Calculated properties

Compound, Theory, Minimum bond length from adsorbed-species carbon to surface molybdenum [Å], Minimum bond length from adsorbed-species oxygen to surface molybdenum [Å], C-C bond length of the adsorbed species [Å], Intramolecular C–O bond length of the adsorbed species [Å]
CCO/Mo(110), rev-vdW-DF2, 2.04, 2.24, 1.38, 1.28